DFT results

* IrAg2CuAl4 (space group P3m1), +0.5% biaxial strain in the (0001) plane: PBEsol average volume per atom 15.7 A^3/atom
* copper(I) tetracyanoborate (CuBC4N4) (space group P-43m), +1% biaxial strain in the (110) plane: HSE06 calculated Eg 4.78 eV
* Ti2ZrHfAs2 (space group Cmcm): PBEsol bulk modulus 152 GPa
* Hf2GaRbO6 (space group P4/mmm), at 7.5 GPa: PBEsol average volume per atom 13.7 A^3/atom
* InAlP2 (space group P3m1), on the lattice of InAlAs2: HSE06 me* 0.12 m0
* Cu10Au2In3Bi (space group Pmmm): MACE-MPA-0 (machine-learned potential) ΔEf 0.07 eV per atom
* PtCo (space group P4/nmm): EAM (force field) bulk modulus 218 GPa
* BaSCl (space group C2/m): r2SCAN me* 0.90 m0
* Sn2TaTi3 (space group P-3m1): PET-OMAD-S (machine-learned potential) ΔEf -0.36 eV per atom
* Ni2Cu2PtFe2 (space group C2/m): TM (remark: doubtful: it includes the strain energy of another functional's geometry) ΔEf -0.02 eV per atom
* LaCe2SnO (space group P4/mmm): SevenNet-0 (machine-learned potential) bulk modulus 69 GPa
* C4H6N2Te2Ge (space group Pmmn): vdW-DF3-opt1 calculated lowest direct band-gap energy E_dir 2.630 eV
* V2Se3 (space group R-3c): r2SCAN (remark: not the ground state; doubtful) density of states N(E) averaged over approximately EF ± 0.2 eV 0.838 states/eV per atom
* Zn6Zr3HfSc2 (space group I4mm), +1% biaxial strain in the (001) plane: r²SCAN+SOC density of states N(E) averaged over approximately EF ± 0.4 eV 0.652 states/eV per atom
* Ti4HfN5 (space group I4/mmm), +1.5% uniaxial strain along [110]: HSE06 density of states N(E) averaged over approximately EF ± 0.2 eV 0.337 states/eV per atom, strain energy Es 3.672 meV atom⁻¹, stress along the uniaxial loading direction (positive for tension) 7.391 GPa
* La4SbS7 (space group P-4m2), on the lattice of La4AsS7: r2SCAN density of states N(E) averaged over approximately EF ± 0.4 eV 0.196 states/eV per atom
* USiS (space group P4/nmm), +0.8% biaxial strain in the (001) plane: r2SCAN density of states N(E) averaged over approximately EF ± 0.2 eV 0.973 states/eV per atom, spin polarization near EF 82.00 %, largest on-site spin moment 2.222 μ_B
* Fe4PtMn (space group Cmmm): r2SCAN ΔEf -0.16 eV per atom
* Ge4SnSe2Te3 (space group R-3m): r2SCAN density 6.116 g/cm3, average nearest-neighbour interatomic distance 2.931 Å, lattice parameter along the a axis 4.181 Å, c-axis lattice parameter 51.11 Å, mean bond length between the Ge site and its 6 nearest neighbours 2.948 Å
* BiMn2Na3O6 (space group C2), +1.5% biaxial strain in the (001) plane: r2SCAN calculated lowest direct band-gap energy E_dir 1.402 eV
* CuPt5Co4 (space group P4/mmm), +2% biaxial strain in the (001) plane: MACE-MPA-0 (machine-learned potential) strain energy Es 8.653 meV atom⁻¹, mean in-plane stress σ∥ (positive = tensile) 4.901 GPa
* Sn4Ag3AuBa2 (space group P-4m2): AM05 density of states N(E) averaged over approximately EF ± 0.2 eV 0.502 states/eV per atom
* BiScBa2O2Te3 (space group Cm): MACE-MPA-0 (machine-learned potential) average volume per atom 29.3 A^3/atom
* Pb2VTiS8 (space group P-3m1): HSE06+D3(BJ) largest on-site spin moment 1.175 μ_B